Calculated properties

With HSE06 hybrid DFT, we obtain for Hg$_3$PClI$_2$ in Pm an electron effective mass m* of 0.18 m0.
With PET-MAD-S 1.6 (machine-learned potential), we obtain for V$_6$MoW$_3$ in Amm2 (using the Nb$_6$MoW$_3$ cell parameters) a frequency of the lowest Γ-point optical mode (negative values denote imaginary frequencies) of 75.49 cm^-1.
With rSCAN, we obtain for TiAuAl in F-43m an electron effective mass m* of 0.72 m0.
Calculations on Pd$_4$AuIn in C2/m (at 9 GPa) with HSE06 hybrid DFT yield a density of states N(E) averaged over approximately E$_F$ ± 0.2 eV of 0.282 states/eV per atom.
With MACE-MPA-0 (machine-learned potential), we obtain for CrTiSi$_2$C$_4$ in P3m1 an enthalpy of formation of 0.00 eV/atom.
With HSE06 hybrid DFT, we obtain for BaGa$_2$ in I4$_1$/amd (remark: doubtful: it includes the strain energy of another functional's geometry) an enthalpy of formation of -0.43 eV/atom.
With HSE12s, we obtain for CaCu$_2$Si in R$\bar{3}$m a calculated bandgap of 0.00 eV.
Calculations on Ga$_2$Al$_3$Sb$_3$As$_2$ in Imm2 with DD-RSH-CAM yield a calculated bandgap of 1.34 eV.
With SevenNet-0 (machine-learned potential), we obtain for In3AlSe6 in R3 (-1.5% biaxial strain in the (0001) plane) (remark: without LO-TO splitting) an ω$_{max}$(Γ) of 257 cm^-1.
With r2SCAN meta-GGA, we obtain for CdGaAsO in R3m a density of states N(E) averaged over approximately E$_F$ ± 0.2 eV of 0.075 states/eV per atom.
Calculations on BaLaZn2Sb2 in P-3m1 with WC yield an atomic volume of 27.6 A^3/atom.
Calculations on TaTiVN$_3$ in P$\bar{6}$ with r2SCAN+SOC yield an enthalpy of formation of -1.33 eV/atom.